Computed values

Q: What does SCAN give for GaB2P2Sb (P3m1)?
A: The electron effective mass m* is 0.33 m_e.

Q: What does r2SCAN give for InK2Cl5 (#5) (using the K2InBr5 cell parameters) (remark: without LO-TO splitting)?
A: The highest-frequency Γ mode without LO–TO splitting is 283 cm⁻¹.

Q: What does mBEEF give for ScAlRh2 (Fm-3m)?
A: The N(E) within ~0.2 eV of EF is 0.114 states/eV per atom.

Q: What does PBEsol give for ordered LiCaBr2.5Cl0.5 (#1)?
A: The atomic volume is 26.2 Å^3/atom.